First-principles data

compound & symmetry & system & method & frequency ω at which the normalized cumulative κL of 100 nm grains reaches 50% [cm⁻¹] & frequency ω at which the normalized cumulative κL of 100 nm grains reaches 90% [cm⁻¹] \\
\hline
Cd3SeS2 & Fdd2 & 300 K & r2SCAN+rVV10 & 34 & 94 \\
HfCuYS4 & Imma & 300 K & r2SCAN & 47 & 187 \\
In2Ba3P4 & Pnnm & 600 K & r2SCAN+rVV10 & 43 & 100 \\
AgAsS & Pnma & 300 K & r2SCAN & 47 & 139 \\